First-principles data

Crystal	Case	Functional	Remark	ΔE_ads, reactive, from the gas phase (exothermic < 0) [eV]
atomic N adsorbed on hydroxylated α-Al2O3(0001), with 15.3 bridging OH per nm²	coverage 0.73 per nm², reacted: NH (with H from the surface, on O)	r2SCAN+rVV10	not checked against measurements; other products may be lower	-1.92
SiCl4 adsorbed on bare AlN(10-10)	coverage 1.08 per nm², reacted: split into SiCl3 (on Al and N) and Cl (on Al), 1 Si-Cl bond opened	ωB97M-V//r2SCAN+rVV10	not checked against measurements; other products may be lower	-3.74
CH2 adsorbed on the clean Ir(111) surface	coverage 0.98 per nm², reacted: split into CH (on Ir) and H (on Ir), 1 C-H bond opened	vdW-DF2	the same calculation in r2SCAN+rVV10 missed its lab check; other products may be lower	-4.10
Pt(MeCp)Me3 adsorbed on bare Ru(0001)	coverage 0.99 per nm², reacted: split into PtC2H6 (on Ru), C6H7 (on Ru) and CH3 (on Ru), 6 Pt-C bonds opened	vdW-DF2	the same calculation in r2SCAN+rVV10 missed its lab check; other products may be lower	-2.92
AlMe2Cl on the 2×1-reconstructed Si(100) surface, Br-terminated with one Br on each dimer atom	coverage 0.85 per nm², reacted: split into AlCH3ClBr (with Br from the surface, unbound) and CH3 (on Si), 1 Al-C bond opened	RPBE-D3//r2SCAN+rVV10	not checked against measurements; counts from the monomer, though the vapour can be largely dimers; other products may be lower	-1.18
SiMe3(NHSiMe3) adsorbed on bare NiSi(010), in the setting Pnma, whose b is the shortest axis	coverage 0.44 per nm², reacted: split into SiC3H9 (on Si) and SiC3H10N (on Si), 1 Si-N bond opened	vdW-DF2	not checked against measurements; the thin slab distorts; the surface is metastable, as it has a lower form; other products may be lower	-1.16
diethylzinc (DEZ) adsorbed on a bare Rh(111) slab	coverage 1.01 per nm², reacted: split into ZnC2H5 (on Rh) and C2H5 (on Rh), 1 Zn-C bond opened	rev-vdW-DF2	the same calculation in r2SCAN+rVV10 missed its lab check	-2.23
O on H-saturated Ge(100)-2×1 (one H per dimer atom)	coverage 0.78 per nm², reacted: OH (with H from the surface, on Ge)	RPBE-D3//r2SCAN+rVV10	not checked against measurements; other products may be lower	-5.23
B2H6 adsorbed on bare β-Ga2O3(010)	coverage 0.73 per nm², reacted: split into B2H5 (on O) and H (on Ga), 1 B-H bond opened	rev-vdW-DF2//r2SCAN+rVV10	not checked against measurements; the surface is metastable, as it has a lower form; other products may be lower	-2.55
MoCl5 on the clean bixbyite Y2O3(111) surface	coverage 0.52 per nm², reacted: split into MoCl4 (on O and Y) and Cl (on Y), 1 Mo-Cl bond opened	r2SCAN+rVV10	not checked against measurements; other products may be lower	-4.59
HI on clean TiN(100)	coverage 0.86 per nm², reacted: split into I (on Ti) and H (on Ti), 1 I-H bond opened	vdW-DF2	the same calculation in r2SCAN+rVV10 missed its lab check; other products may be lower	-1.75
InMe3 adsorbed on Si0.5Ge0.5(100)-(2×1), with one H on each dimer atom	coverage 0.82 per nm², reacted: split into InCH3 (on Ge) and 2 × CH3 (on Si), 2 In-C bonds opened	r2SCAN+rVV10	not checked against measurements; one random arrangement of the alloy; other products may be lower	-0.97